Computed values

r2SCAN+rVV10 gives the polar Pca2₁ phase of ZrO2 with 3.12 cat.% Mg and compensating vacancies on 1.56% of O sites ((111)-oriented film at 0% biaxial strain, single Zr31MgO63 special quasirandom structure, lowest unconstrained polarization-switching path found for 32 formula units) a transition-state volume per cation of 33.84 Å^3 and a theoretical E_g (at the transition state) of 4.39 eV.